DFT results

compound & symmetry & functional & effective electron mass at 19° to the [101] direction [m₀] & effective electron mass at 17° to the [10−1] direction [m₀] & b-axis electron effective mass [m₀] \\
\hline
AuGeTeO$_6$ & C2/c & DFT-r2SCAN & 1.1 & 6.5 & 8.8 \\